{"compound": "Ta2CrMnCo2", "space_group": "C2/m", "method": "r2SCAN", "remark": "doubtful: the cells may be in different spin or electronic states, so their differences needn't come from the stated change", "enthalpy of mixing ΔH_mix from the R-3m end members Ta2CrMn3 and Ta2CrCo3 [meV/atom]": -30.84}